First-principles data

Within TM, Y3Ir (Pnma) (remark: doubtful: it includes the strain energy of another functional's geometry) is found to have an E_f of -0.47 eV per atom. Within PET-MAD-S 1.6 (machine-learned potential), Au3SnSb2 (I4/mmm) is found to have an E_f of 0.01 eV per atom. monoclinic strontium orthosilicate was studied in SevenNet-0 (machine-learned potential), where its E_f equals -3.06 eV per atom. Experimentally, it has a formation enthalpy of -2329 kJ/mol (monoclinic). Within HSE06 hybrid DFT, Co4Hf2SiGe3 (Amm2) is found to have an E_f of -0.35 eV per atom. Within HSE06 hybrid DFT, FeRu2Sn3 (Imma) (remark: doubtful: it includes the strain energy of another functional's geometry) is found to have an E_f of -0.24 eV per atom. Within r2SCAN meta-GGA, HfRhCuAl (F-43m) is found to have an E_f of -0.69 eV per atom. Within DFT-LDA, PtNi2 (Cmcm) (remark: doubtful: it includes the strain energy of another functional's geometry) is found to have an E_f of -0.04 eV per atom. Within PET-OMat-S (machine-learned potential), Y3Au5 (P-62m) is found to have an E_f of -0.85 eV per atom. WTi2Si2C5 (R3m) was studied in SCAN, where its E_f equals -0.03 eV per atom. Within r2SCAN meta-GGA, Zr3NbFe4P4 (Pm) is found to have an E_f of -0.92 eV per atom. CoNi2Cu3Al6 (Cmmm) was studied in DFT (PBEsol), where its E_f equals -0.45 eV per atom. Within optB88-vdW, a two-dimensional structure of WReS4 is found to have an E_f of -0.65 eV per atom.